First-principles data

- adjacent Hf_Mo–O_S complex in free-standing monolayer 2H-MoS2: dielectric-dependent range-separated hybrid r2SCAN (remark: such values missed their lab check) (-/2-) charge transition level above the VBM 2.24 eV, (-/2-) charge transition level below the CBM 0.51 eV, defect level ε(-1/-2) with respect to the vacuum level -4.42 eV
- initially bare GaAs(110), after adsorbing 1.5 Br per nm², reaction 1/2 Br2(g) → Br(surface), 1.35 nm² cell: r2SCAN+rVV10 (remark: this method missed its lab check on metals) mean energy of reaction for building up this coverage from zero -1.47 eV
- hexagonal VN (P-6m2, hexagonal), Nb(i) center: r²SCAN (remark: not checked against measurements; it pushes an atom of V off its site) solution energy of Nb relative to bulk Nb 9.89 eV
- a-InGaO (In:Ga = 3:1), O atom (bonded to 3 In at 2.04 to 2.21 Å), defect-free, quenched sample 5: r2SCAN with semicore states (remark: such values missed their lab check; a learned potential made the glass; the sign means little, as η is near 1) ¹⁷O quadrupole coupling constant (C_Q) -4.32 MHz
- a-InZnO (In:Zn = 2:1), In atom (with a share of the trapped electrons; neighbours O at 2.08, 2.15, 2.19 and 2.35 Å; nearest metal In at 2.93 Å; 2.26 Å from the defect) at interstitial H (charge -1; as a hydroxyl; nearest metals Zn at 2.2 Å, In at 2.3 Å, In at 2.4 Å, In at 2.6 Å and Zn at 2.7 Å): HSE06 on r2SCAN geometries (remark: such values missed their lab check, which had only other elements; a learned potential made the glass; it may ionize in a larger cell; metals trap two of the electrons, and in HSE06 such forms are almost never as stable as charge +1; includes a lasting rearrangement of the glass) indium-115 quadrupolar coupling C_Q -308 MHz, quadrupolar asymmetry parameter η_Q 0.73
- rutile GeO2 (P4_2/mnm, tetragonal), migration of the Zr(Ge)–Vac(Ge) pair, path: the lowest for long-range travel along one line, charge -4: r²SCAN (remark: a rival form or path lies close; not checked against measurements) lowest eigenvalue of the saddle-point elastic dipole tensor relative to the orientation-averaged ground state (positive for lattice expansion) -10.5 eV, intermediate principal value of the saddle-point elastic dipole tensor relative to the orientation-averaged ground state (positive = expansive) -1.5 eV, max. principal value of the migration dipole tensor, transition state minus orientational average of the ground state (> 0 for expansion) 25.2 eV
- monoclinic AuAl (P2_1/m, monoclinic), C(i)-Vac(Al), vacancy on the 2e Al site whose nearest neighbor is Au at 2.59 Å, cell with β = 92°: LAK + defect scattering theory (remark: not checked against measurements; may depend on the cell's size; only metastable, as the same atoms are lower as a pair) direction-averaged residual resistivity per atomic percent in the dilute limit 42.5 μΩ cm per at.%
- monolayer Sn2SeTe in the SnS structure, Sn and Se on top, Sn and Te at the bottom, uniform polarization reversal at fixed lattice: GGA-PBEsol (remark: not checked against measurements) transition barrier between opposite polarization states 6.99 meV per 4-atom cell